DFT results

Crystal	Space group	System	Functional	Result
yttrium zirconium tantalum carbide (Y2Zr3Ta2C6)	R-3m	-	r2SCAN	ρ 7.99 g cm⁻³; cohesive energy 7.47 eV per atom; electronic density of states at the Fermi level N(E_F) 0.33 per eV per atom
lanthanum iridium oxide (La2Ir2O7)	Imma	neutral vacant oxygen site	r2SCAN	net magnetic moment of the vacancy supercell relative to the pristine supercell 0.20 Bohr magnetons